Computed values

α-alumina, Si at the Al position paired with the H interstitial, charge +1, spin 1/2, about C1 symmetry, nucleus: Al with 6 O at 1.87 to 2.00 Å and 1 H at 1.91 Å, 1.91 Å from the atom with the most spin | DD-PBE0 on HSE06 geometries (remark: this charge is never the stable one) | quadrupole coupling eQVzz/h of ²⁷Al -1.32 MHz | net spin on the atom (in its Voronoi cell) 0.005 electrons